Computed values

We ran PBEsol on Cu6 Nb1 Ta1 Te8 in P-42m, #111 (-1.6% biaxial strain in the (110) plane) and found that its E_strained − E_unstrained is 3.260 meV atom⁻¹ and its average in-plane normal stress (+ tensile, − compressive) is -1.281 GPa.

When WMo in Cmmm is calculated with r2SCAN, the average DOS within approximately ±0.2 eV of the Fermi level is 0.483 states/eV per atom and the Fermi-surface average of vF is 7.972 10⁵ m/s.